crystal, symmetry, case, method, "r_min(Er–O), charge state q = +1 [angstrom]", "distance of the Er atom from the lattice site, charge +1 [angstrom]", "r_min(Er–O), charge state q = -1 [angstrom]", "distance of the Er atom from the lattice site, charge -1 [angstrom]"
HZO, P2_1, "Er_Hf, ordered phase of the alloy", DD-RSH-CAM, 2.11, 0.25, 2.17, 0.05